DFT results

zinc blende ZnSe (space group F-43m), Be_Zn center
functional: DD-RSH-CAM
nearest-neighbour Be–Se distance, charge state 0: 2.27 Å
Be off-site displacement, q = 0: 0.02 Å